Compound & Case & Theory & Remark & Shortest Al-Si distance from the antisite atom [Å] & Shortest Al-Al distance from the antisite atom [Å] & Bader charge of the Al antisite atom [e] & Voronoi volume of the Al antisite atom [Å³] \\
\hline
Al substituting for Sc at the coincidence interface of Al3Sc(111) with Si-terminated 3C-SiC(111) & most stable site, one antisite atom per 1.16 nm², matched at 4:13 surface cells, rotated by 13.9°, SiC strained by 4.1% and 4.1% & DFT-r2SCAN & an idealized interface, with no sites tried inside the SiC & 2.50 & 2.78 & 0.78 & 16.8 \\